Compound & Case & Method & Remark & Result \\
\hline
alpha-cristobalite SiO$_2$ (101) surface carrying 4.9 × 10¹⁴ single silanols/cm² & band of the C-C stretch of CH3 bonded to C (mixed with the rock of CH3 bonded to C; the 2nd highest in wavenumber of 3 such; one mode per cell) at the reacting site after the step O-H* + Mo(NtBu)2(NMe2)2 → O-Mo(NtBu)2(NMe2)* + HNMe2, cell area 1.6 nm² & DFT-PBEsol & not checked against measurements; the product may have lower forms; rough, from few k-points & IR intensity per cell summed over both in-plane directions 1.2 km/mol \\
β-Si$_3$N$_4$(0001) with 6.0 NH$_2$/nm² and 6.0 NH/nm² & band of the antisymmetric Si-O stretch of O bonded to C and Si (mixed with the skeletal bend at Si bonded to C, N and two O; one mode per cell) at the reacting site after the step N-H* + Si(nPr)(OMe)3 → N-Si(nPr)(OMe)2* + MeOH, cell area 1.5 nm² & rev-vdW-DF2 & not checked against measurements; the product may have lower forms & IR intensity per cell with the field normal to the surface 5.8 km/mol \\
H/Si(100)-(2×1) at 1 ML coverage (one H on each dimerized Si) & band of the Si-H stretch of SiH bonded to three Si (the higher in wavenumber of 2 such; 2 modes per cell) at the reacting site after the step Si-H* + Mo(NtBu)2(NMe2)2 → Si-Mo(NtBu)2(NMe2)* + HNMe2, cell area 1.2 nm² & r²SCAN+rVV10 & not checked against measurements; the product may have lower forms & IR intensity per cell with the field normal to the surface 16 km/mol \\
OH-terminated amorphous InGaZnO$_4$ (6.9 OH nm⁻²) & band of the bend of OH bonded to Ga (the lower in wavenumber of 2 such; one mode per cell) at the reacting site after the step O-GaMe2* + H2O → O-GaMe(OH)* + CH4 (earlier: GaMe3 binds at O-H and loses Me as CH4), cell area 1.2 nm² & r²SCAN+rVV10 & not checked against measurements; one small patch, and a learned potential made the glass; the product may have lower forms & IR intensity per cell with the field normal to the surface 13 km/mol \\
clean Ru(0001) & band of the antisymmetric C-H stretch of CH3 bonded to N (2 modes per cell) at the reacting site after the step SiMe3* → SiMe2* + Me* (earlier: SiMe3(NMe2) dissociates at its bond to NMe2), cell area 1.0 nm² & rev-vdW-DF2 & not checked against measurements; the product may have lower forms & IR intensity per cell with the field normal to the surface 6.0 km/mol \\